{"formula": "PbMgCdF6", "sg": "P-31c, trigonal", "xc": "r2SCAN", "2p orbital population per F atom (occupied states)": 5.7, "mean energy of the filled fluorine 2p states measured from the valence band edge [eV]": -2.65}
{"formula": "Ba7AuSb2O2", "sg": "I4/mmm, tetragonal", "xc": "r2SCAN+rVV10", "5p orbital population per Ba atom (occupied states)": 5.9, "occupied Ba 5p band centre relative to EF [eV]": -14.39, "5d orbital population per Au atom (occupied states)": 9.8, "occupied Au 5d band centre relative to EF [eV]": -4.00, "5s orbital population per Sb atom (occupied states)": 1.8, "occupied Sb 5s band centre relative to EF [eV]": -8.86}
{"formula": "C4H7ClN2Na2O4S", "sg": "Imma, orthorhombic", "xc": "r2SCAN+rVV10", "1s orbital population per H atom (occupied states)": 0.4, "mean energy of the filled hydrogen 1s states measured from the valence band edge [eV]": -7.56, "3p orbital population per S atom (occupied states)": 4.4, "mean energy of the filled sulfur 3p states measured from the valence band edge [eV]": -1.67, "3p orbital population per Cl atom (occupied states)": 5.7, "mean energy of the filled chlorine 3p states measured from the valence band edge [eV]": -2.27}
{"formula": "SrHAsO4·H2O", "sg": "Pbca", "xc": "r2SCAN", "1s orbital population per H atom (occupied states)": 0.4, "mean energy of the filled hydrogen 1s states measured from the valence band edge [eV]": -6.23, "4s orbital population per As atom (occupied states)": 0.5, "mean energy of the filled arsenic 4s states measured from the valence band edge [eV]": -7.89, "4p orbital population per As atom (occupied states)": 1.2, "mean energy of the filled arsenic 4p states measured from the valence band edge [eV]": -3.98}
{"formula": "Gd2Co7B3", "sg": "P6/mmm, hexagonal", "xc": "r2SCAN", "5d orbital population per Gd atom (occupied states)": 2.4, "occupied Gd 5d band centre relative to EF [eV]": -2.93, "4f orbital population per Gd atom (occupied states)": 7.1, "occupied Gd 4f band centre relative to EF [eV]": -4.60, "3d orbital population per Co atom (occupied states)": 7.8, "occupied Co 3d band centre relative to EF [eV]": -2.41}
{"formula": "Na2PdC2", "sg": "P-3m1, trigonal", "xc": "r2SCAN", "4d orbital population per Pd atom (occupied states)": 9.3, "mean energy of the filled palladium 4d states measured from the valence band edge [eV]": -1.50, "2p orbital population per C atom (occupied states)": 3.3, "mean energy of the filled carbon 2p states measured from the valence band edge [eV]": -3.46}
{"formula": "Ca2V3O8", "sg": "P6_3, hexagonal", "xc": "r2SCAN+U", "3d orbital population per V atom (occupied states)": 2.9, "mean energy of the filled vanadium 3d states measured from the valence band edge [eV]": -3.39, "2p orbital population per O atom (occupied states)": 5.0, "mean energy of the filled oxygen 2p states measured from the valence band edge [eV]": -3.45}
{"formula": "La2Ga3Al3", "sg": "Pm, monoclinic", "xc": "r2SCAN", "4p orbital population per Ga atom (occupied states)": 2.1, "occupied Ga 4p band centre relative to EF [eV]": -2.89, "3p orbital population per Al atom (occupied states)": 2.0, "occupied Al 3p band centre relative to EF [eV]": -3.08}
{"formula": "Cu10Fe2Sb4S13", "sg": "I-42m, tetragonal", "xc": "r2SCAN", "5p orbital population per Sb atom (occupied states)": 2.6, "3p orbital population per S atom (occupied states)": 4.8, "mean energy of the filled sulfur 3p states measured from the valence band edge [eV]": -4.13}
{"formula": "LuCu2", "sg": "Imma, orthorhombic", "xc": "r2SCAN", "5d orbital population per Lu atom (occupied states)": 2.3, "occupied Lu 5d band centre relative to EF [eV]": -2.62, "4f orbital population per Lu atom (occupied states)": 14, "occupied Lu 4f band centre relative to EF [eV]": -5.04, "3d orbital population per Cu atom (occupied states)": 9.7, "occupied Cu 3d band centre relative to EF [eV]": -3.33}
{"formula": "NaV(AsO4)(CO3)", "sg": "P2_1, monoclinic", "xc": "r2SCAN+U", "3d orbital population per V atom (occupied states)": 2.9, "mean energy of the filled vanadium 3d states measured from the valence band edge [eV]": -3.12, "2p orbital population per C atom (occupied states)": 1.4, "mean energy of the filled carbon 2p states measured from the valence band edge [eV]": -5.98, "4s orbital population per As atom (occupied states)": 0.5, "mean energy of the filled arsenic 4s states measured from the valence band edge [eV]": -9.57}
{"formula": "Mg2Ag9Ga", "sg": "P4/mmm", "xc": "r2SCAN", "4d orbital population per Ag atom (occupied states)": 9.9, "occupied Ag 4d band centre relative to EF [eV]": -5.07, "4s orbital population per Ga atom (occupied states)": 1.5, "occupied Ga 4s band centre relative to EF [eV]": -6.27, "4p orbital population per Ga atom (occupied states)": 2.7, "occupied Ga 4p band centre relative to EF [eV]": -3.20}
{"formula": "K(O2)4", "sg": "P1, triclinic", "xc": "r2SCAN", "3p orbital population per K atom (occupied states)": 6.0, "mean energy of the filled potassium 3p states measured from the valence band edge [eV]": -13.82, "2p orbital population per O atom (occupied states)": 3.9, "mean energy of the filled oxygen 2p states measured from the valence band edge [eV]": -6.26}
{"formula": "LaScNi4Ga2", "sg": "P-6m2, hexagonal", "xc": "r2SCAN", "3d orbital population per Ni atom (occupied states)": 8.9, "occupied Ni 3d band centre relative to EF [eV]": -1.91, "4s orbital population per Ga atom (occupied states)": 1.3, "occupied Ga 4s band centre relative to EF [eV]": -7.19, "4p orbital population per Ga atom (occupied states)": 2.6, "occupied Ga 4p band centre relative to EF [eV]": -3.08}
{"formula": "Sr3In2Si2", "sg": "Immm, orthorhombic", "xc": "r2SCAN", "5s orbital population per In atom (occupied states)": 1.2, "occupied In 5s band centre relative to EF [eV]": -6.16, "5p orbital population per In atom (occupied states)": 2.6, "occupied In 5p band centre relative to EF [eV]": -2.58, "3p orbital population per Si atom (occupied states)": 3.7, "occupied Si 3p band centre relative to EF [eV]": -1.91}
{"formula": "C10H8Cl2O3", "sg": "Cc, monoclinic", "xc": "r2SCAN+rVV10", "3p orbital population per Cl atom (occupied states)": 5.1, "mean energy of the filled chlorine 3p states measured from the valence band edge [eV]": -3.30}
{"formula": "Sr4Mn3O10", "sg": "Cmce, orthorhombic", "xc": "r2SCAN+U", "3d orbital population per Mn atom (occupied states)": 4.8, "mean energy of the filled manganese 3d states measured from the valence band edge [eV]": -3.71, "2p orbital population per O atom (occupied states)": 5.1, "mean energy of the filled oxygen 2p states measured from the valence band edge [eV]": -2.21}
{"formula": "La2Ag5Ga3", "sg": "Ibam, orthorhombic", "xc": "r2SCAN", "4s orbital population per Ga atom (occupied states)": 1.3, "occupied Ga 4s band centre relative to EF [eV]": -6.37, "4p orbital population per Ga atom (occupied states)": 2.5, "occupied Ga 4p band centre relative to EF [eV]": -2.27}
{"formula": "CoCm2(SO4)2(TeO3)2", "sg": "P-1", "xc": "r2SCAN+U", "2p orbital population per O atom (occupied states)": 4.9, "mean energy of the filled oxygen 2p states measured from the valence band edge [eV]": -3.41}
{"formula": "Al5O6(BO3)", "sg": "Cmc21", "xc": "r2SCAN", "3p orbital population per Al atom (occupied states)": 0.7, "mean energy of the filled aluminum 3p states measured from the valence band edge [eV]": -3.45, "2p orbital population per B atom (occupied states)": 1.1, "mean energy of the filled boron 2p states measured from the valence band edge [eV]": -4.63, "2p orbital population per O atom (occupied states)": 5.2, "mean energy of the filled oxygen 2p states measured from the valence band edge [eV]": -2.55}
{"formula": "Cr3Ni13", "sg": "Amm2, orthorhombic", "xc": "r2SCAN", "3d orbital population per Cr atom (occupied states)": 5.1, "occupied Cr 3d band centre relative to EF [eV]": -2.35, "3d orbital population per Ni atom (occupied states)": 8.8, "occupied Ni 3d band centre relative to EF [eV]": -2.21}
{"formula": "ScPdAuZn", "sg": "F-43m, cubic", "xc": "r2SCAN", "3d orbital population per Zn atom (occupied states)": 10, "occupied Zn 3d band centre relative to EF [eV]": -7.44}
{"formula": "Y8CuIn3", "sg": "P63mc", "xc": "r2SCAN", "5p orbital population per In atom (occupied states)": 2.6, "occupied In 5p band centre relative to EF [eV]": -1.83}
{"formula": "Rb3La3PaSe8", "sg": "R-3m, rhombohedral", "xc": "r2SCAN+rVV10", "5f orbital population per Pa atom (occupied states)": 1.8, "mean energy of the filled protactinium 5f states measured from the valence band edge [eV]": -0.99, "4p orbital population per Se atom (occupied states)": 4.7, "mean energy of the filled selenium 4p states measured from the valence band edge [eV]": -2.84}